Simulation summary

According to transition-state theory on r2SCAN+rVV10, the reaction O-H* + MoF6 → O-MoF5* + HF at a full inhibitor layer of acetic acid (bound by AcOH + OH* → C2H3O2* + H2O; 3.4 per nm²) on non-crystalline SiO₂ with 4.1 surface OH groups per square nanometer (surface cell area 1.45 nm², p = 10 Pa) (remark: not checked against measurements; one patch of a glass that a learned potential made; the slab has a lower form; with estimated vibrations) has a log10 of the net rate per site in s⁻¹, ignoring competing reactions (250 °C) of -16.3, a log10 of the net rate per site in s⁻¹, ignoring competing reactions (400 °C) of -13.0 and a log10 of the net rate per site in s⁻¹, ignoring competing reactions (550 °C) of -10.9.
At the transition-state theory on optB88-vdW//r2SCAN+rVV10 level, the reaction Si-H* + GeCl4 → Si-GeCl3* + HCl on Si(100)-2×1:H, with a single H on every dimer atom (surface cell area 1.18 nm², p = 10 Pa) (remark: r2SCAN+rVV10 missed its lab check on sticking probabilities; other bonds change too; with estimated vibrations) shows a log10 of the net rate per site in s⁻¹, ignoring competing reactions (150 °C) of -11.3, a log10 of the net rate per site in s⁻¹, ignoring competing reactions (250 °C) of -8.9, a log10 of the net rate per site in s⁻¹, ignoring competing reactions (350 °C) of -7.2 and a log10 of the net rate per site in s⁻¹, ignoring competing reactions (450 °C) of -6.0.